First-principles data

BaV2O2F8 (space group P-1) / r2SCAN+rVV10 shifted to the HSE06 gap / index of refraction at 589 nm approximately perpendicular to the bc-plane: 1.70 / refractive index along the b axis at 589 nm: 1.72 / index of refraction at 589 nm for light polarized 19° from the c-axis: 1.90
trigonal Ba2H3I (space group P-3m1) / r2SCAN shifted to the HSE06 gap / ordinary-ray index of refraction at a wavelength of 589 nm: 2.12 / refractive index nc at 589 nm: 2.08
monoclinic Li4FeHfO6 (space group C2) / r2SCAN+U shifted to the HSE06 gap / index of refraction at 589 nm for light polarized 39° from the c-axis: 1.06 / refractive index along the b axis at 589 nm: 1.72 / principal refractive index at 589 nm (21° from a): 2.44
SrYAgSeS2 (space group Cmcm) / r2SCAN shifted to the HSE06 gap / n (E ∥ a, λ = 589 nm): 2.61 / refractive index along the b axis at 589 nm: 2.56 / refractive index nc at 589 nm: 2.60
lawsonite (CaAl2Si2O7(OH)2·H2O) (space group Pnma) / r2SCAN shifted to the HSE06 gap / n (E ∥ a, λ = 589 nm): 1.67 / refractive index along the b axis at 589 nm: 1.64 / refractive index nc at 589 nm: 1.65
Gd3Si2O8Br (space group Ima2) / r2SCAN shifted to the HSE06 gap / n (E ∥ a, λ = 589 nm): 1.84 / refractive index along the b axis at 589 nm: 1.85 / refractive index nc at 589 nm: 1.84
YMnInTe3 (space group P21/m) / r2SCAN+rVV10 shifted to the HSE06 gap / principal refractive index at 589 nm (34° from a): 3.69 / refractive index along the b axis at 589 nm: 3.72 / index of refraction at 589 nm for light polarized 49° from the c-axis: 3.78
Pb(NH3)2Cl2 (space group C2/m) / r2SCAN shifted to the HSE06 gap+SOC / index of refraction at 589 nm for light polarized 45° from the c-axis: 1.75 / principal refractive index at 589 nm (41° from a): 1.85 / refractive index along the b axis at 589 nm: 1.87